Formula, Symmetry, Functional, Result
C22H24N4O8, "P-1, #2", r2SCAN+rVV10, hole effective mass mh* at 2° to the [1−1−1] axis 5.8 m₀; effective mass of holes at 20° to the bc-plane normal 24 m₀
CaCu2F6, "I4/mmm, #139", r²SCAN, effective hole mass parallel to the ab plane 1.3 m₀
CsTl(BH4)2, R-3m, r²SCAN, effective hole mass parallel to the ab plane 2.0 m₀; mh* along c 6.8 m₀
C11H9N5O8, "Cc, #9", r2SCAN+rVV10, a-axis hole effective mass 11 m₀; effective hole mass parallel to b 12 m₀
K3La2DyTe6, C2/m, r2SCAN+rVV10, a-axis hole effective mass 0.52 m₀; effective hole mass parallel to b 0.52 m₀; mh* (⊥ ab plane) 2.4 m₀
C12H10CdN2O8, "P2/c, #13", r2SCAN+rVV10, effective hole mass parallel to b 3.7 m₀; mh* along c 4.8 m₀
C24H26N8, "P-1, #2", r2SCAN+rVV10, valence-band hole effective mass at an angle of 2° to c 3.5 m₀; hole effective mass mh* at 14° to the [1−10] axis 14 m₀
Tl5ICl4, C2/m, r2SCAN+rVV10, effective hole mass parallel to b 0.47 m₀; hole effective mass mh* at 9° to the [10−1] axis 0.51 m₀; hole effective mass mh* at 10° to the [101] axis 0.56 m₀
AuSnSbTe3, "P21/m, #11", r2SCAN+rVV10, effective hole mass parallel to b 0.080 m₀; hole effective mass mh* at 5° to the [101] axis 0.40 m₀; hole effective mass mh* at 5° to the [10−1] axis 2.5 m₀
MgHg2Cl6, P-1, r2SCAN+rVV10, hole effective mass mh* at 18° to the [1−10] axis 0.91 m₀; hole effective mass mh* at 22° to the [111] axis 2.6 m₀; hole effective mass mh* at 12° to the [11−1] axis 7.4 m₀
Rb2RhF5, "P4/mmm, #123", r²SCAN, effective hole mass parallel to the ab plane 17 m₀; mh* along c 11 m₀
Pm6US12, "R-3, #148", r2SCAN+rVV10, effective hole mass parallel to the ab plane 3.1 m₀; mh* along c 6.8 m₀
Na2TmSbSe4, "P2/m, #10", r2SCAN+rVV10, m* of holes at 6° from the a-axis 0.23 m₀; effective hole mass parallel to b 1.0 m₀; mh at 6° to the (001) plane normal 1.2 m₀
Ce2VO2Se2, "C2/m, #12", r²SCAN, effective hole mass parallel to b 28 m₀
SrRuF5, C2/c, r²SCAN, mh* along c 2.3 m₀
BaZnO2, "Pnma, #62", r²SCAN, effective hole mass parallel to b 3.1 m₀; a-axis hole effective mass 3.1 m₀; mh* along c 4.5 m₀
C8H17BrN2, "P21, #4", r2SCAN+rVV10, effective hole mass parallel to b 4.6 m₀; hole effective mass mh* at 4° to the [101] axis 5.6 m₀; hole effective mass mh* at 4° to the [10−1] axis 28 m₀
Mg4GeS6, "Cc, #9", r²SCAN, m* of holes at 5° from the a-axis 0.59 m₀; effective hole mass parallel to b 1.6 m₀; mh at 5° to the (001) plane normal 5.0 m₀
Cs2SrMnBr6, "P-3m1, #164", r2SCAN+U+rVV10, effective hole mass parallel to the ab plane 1.4 m₀
Cu2ZnB2O6, "P21/c, #14", r²SCAN, effective hole mass parallel to b 2.0 m₀; effective mass of holes at 13° to the bc-plane normal 43 m₀
CaGd2S2F4, "I4/mmm, #139", r²SCAN, effective hole mass parallel to the ab plane 0.47 m₀
Cs2Au2P2S6, "C2/m, #12", r2SCAN+rVV10, effective hole mass parallel to b 1.1 m₀; hole effective mass mh* at 10° to the [10−1] axis 1.2 m₀; hole effective mass mh* at 17° to the [101] axis 6.7 m₀
K3LaBi2S6, "C2/m, #12", r2SCAN+rVV10, effective hole mass parallel to b 1.1 m₀; a-axis hole effective mass 1.1 m₀
Tl2O, "R-3m, #166", r2SCAN+rVV10, effective hole mass parallel to the ab plane 0.49 m₀; mh* along c 0.28 m₀